First-principles data

With PBEsol, we obtain for SrAl2Si2 (P-3m1) a D(E) averaged from about 0.2 eV below to about 0.2 eV above E_F of 0.149 states/eV per atom.

Calculations on HfAl (P-6m2) (-1% uniaxial strain along [1-100]) with MS2 yield a D(E) averaged from about 0.2 eV below to about 0.2 eV above E_F of 1.056 states/eV per atom and a Fermi velocity averaged over the Fermi surface of 3.793 10⁵ m/s.

With PBEsol, we obtain for NbPdSi2 (P2_1/m) (at 6 GPa) a D(E) averaged from about 0.2 eV below to about 0.2 eV above E_F of 0.388 states/eV per atom.

With PBEsol, we obtain for WC-type niobium(III) nitride (+2.25% shear strain between [0001] and [1-100]) a D(E) averaged from about 0.2 eV below to about 0.2 eV above E_F of 0.121 states/eV per atom, a strain energy of 3.978 meV atom⁻¹ and a shearing stress of 5.336 GPa.